We ran DD-PBE0 on HSE06 geometries on F on C's site next to interstitial O in 4H-SiC (space group P63mc) (4H polytype, charge 0, spin 1/2, on the quasi-cubic site of C, about Cs symmetry, nucleus: Si with 1 F at 1.77 Å and 3 C at 1.84 to 1.85 Å, with the most spin, mean of 2 alike) (remark: probably depends on the cell's size; the isotropic part lacks core polarization) and found that its isotropic HFCC of ²⁹Si is -48.5 MHz and its ²⁹Si anisotropic HFCC A_aniso (A∥ = A_iso + 2A_aniso) is -19.3 MHz.
When interstitial Tc in diamond cubic Si (space group Fd-3m) (charge 0, spin 1/2, about D2d symmetry, nucleus: Si with 4 Si at 2.36 Å, 5.93 Å from the atom with the most spin, mean of 8 alike) is calculated with r²SCAN on HSE06 geometries (remark: sensitive to the k-mesh; the isotropic part lacks core polarization), the isotropic HFCC of ²⁹Si is -9.65 MHz and the ²⁹Si anisotropic HFCC A_aniso (A∥ = A_iso + 2A_aniso) is -0.64 MHz.